Q: What does WC give for NbNiGe (Pnma) (+2% equibiaxial strain in (001))?
A: The density of states within about 0.4 eV of the Fermi level is 0.625 states/eV per atom.